DFT results

formula, case, functional, result
second transition state for cleavage of the Al–N bond in the AlN cluster model Al(OH)F(H2O)-NHAl(OH)2(H2O) by HF2⁻ in water, "3 further explicit waters, etchant at 1 mol/L, a path on which the metal first binds the new group; at this point: Al-F forms", B3LYP-D4/C-PCM, Al-N distance (bond to the leaving group) 1.954 Å; magnitude of the imaginary frequency 106 cm-1; Al-F distance (forming bond) 2.724 Å; angle between the forming bond and the bond to the leaving group 72 degrees
the gas-phase protolysis AlH(CH3)2 + (CH3)3CNH2 → Al((CH3)3CNH)(CH3)2 + H2, -, ωB97X-D3(BJ), Al-N distance (new bond in the first product) 1.78 Å; Al-N Mayer bond order (new bond in the first product) 1.21; Hirshfeld charge on the Al in the first product 0.56 e; H-H distance (new bond in the second product) 0.76 Å; H-H Mayer bond order (new bond in the second product) 1.00